{"compound": "BiIn2La", "space_group": "P4/mmm, No. 123", "method": "r2SCAN+rVV10", "shear elastic modulus [GPa]": 24.3, "Young modulus [GPa]": 63.6, "negative ratio of transverse to axial strain": 0.31, "mass density [g/cm³]": 8.52, "bulk modulus B [GPa]": 55.4, "universal elastic anisotropy index": 0.47}
{"compound": "Ir7Mg4Si6", "space_group": "Im-3m, No. 229", "method": "DFT (r2SCAN)", "shear elastic modulus [GPa]": 91.2, "Young modulus [GPa]": 236, "negative ratio of transverse to axial strain": 0.29, "mass density [g/cm³]": 10.6, "bulk modulus B [GPa]": 189, "universal elastic anisotropy index": 0.09}
{"compound": "Sr2Rh4ZnGe3", "space_group": "P-4m2", "method": "DFT (r2SCAN)", "shear elastic modulus [GPa]": 44.9, "Young modulus [GPa]": 119, "negative ratio of transverse to axial strain": 0.33, "mass density [g/cm³]": 7.77, "bulk modulus B [GPa]": 117, "universal elastic anisotropy index": 0.18}
{"compound": "CuP4N7", "space_group": "Pmn2_1, No. 31", "method": "DFT (r2SCAN)", "shear elastic modulus [GPa]": 92.5, "Young modulus [GPa]": 227, "negative ratio of transverse to axial strain": 0.22, "mass density [g/cm³]": 3.40, "bulk modulus B [GPa]": 135, "universal elastic anisotropy index": 0.38}